Simulation summary

At the DFT-r2SCAN level, a regular Si atom (as a self-trapping site) near the interface of HfO2/SiO2 on Si(001) (0.2 Å into the amorphous HfO2 from interface 2, the first interface of SiO2 with HfO2, at a site bonded to 4 O, Fermi level at the VBM of Si) (remark: one site in one model; not checked against measurements) shows an E_form in charge state q = 0, referenced to the as-built neutral configuration of 0.00 eV. At the DFT-r2SCAN level, a regular Ge–Si bond in the interfacial region of SiO2 on Ge(001) (0.2 Å into the amorphous SiO2 from interface 2, at a site bonded to 2 Ge + 1 O + 1 Si, Fermi level at the VBM of Ge) (remark: one site in one model; a lower state of another sort isn't counted; not checked against measurements) shows an E_form in charge state q = 0, referenced to the as-built neutral configuration of 0.00 eV. At the HISS level, a normal near-interfacial Ge-Ge bond in a nitrided-GeO2-on-Ge structure ((001) orientation) (0.1 Å into the amorphous GeO2 from interface 2, at a site bonded to 3 Ge + 1 O, Fermi level at the VBM of Ge) (remark: one site in one model; not converged with the cell's size; not checked against measurements) shows an E_form in charge state q = -1, referenced to the as-built neutral configuration of 2.58 eV.